Calculated properties

compound, space group, system, theory, remark, gallium-69 contact hyperfine constant [MHz], dipolar hyperfine coupling T(⁶⁹Ga) (A∥ = A_iso + 2T) [MHz]
wurtzite gallium(III) nitride, -, "Pt at the Ga position (Pt(Ga)), charge 0, spin 3/2, about C3v symmetry, nucleus: Ga with 4 N at 1.95 to 1.96 Å, 5.17 Å from the atom with the most spin", DD-PBE0 on HSE06 geometries, the isotropic part lacks core polarization, -1.90, 0.15
beta-Ga2O3, C2/m, "N on O's site next to a vacancy of Ga, charge +3, spin 1/2, on the Ga site with 4 O at a mean 1.84 Å and the O site with 3 Ga at a mean 1.91 Å, about Cs symmetry, nucleus: Ga with 5 O at 1.89 to 2.04 Å, 3.22 Å from the atom with the most spin", PBEsol on HSE06 geometries, the isotropic part lacks core polarization, 11.7, 1.83
indium gallium zinc oxide, P2/m, "vacancy–H defect pair (V(In)–Hᵢ), Ga and Zn ordered in rows, charge -1, spin 1/2, on the In site with 6 O at a mean 2.19 Å, about Cs symmetry, nucleus: Ga with 5 O at 1.87 to 2.17 Å, 3.7 Å from the atom with the most spin, mean of 2 alike", r2SCAN on HSE06 geometries, the isotropic part lacks core polarization; in a test radical the isotropic part was over 25% off the all-electron value, -6.93, 0.31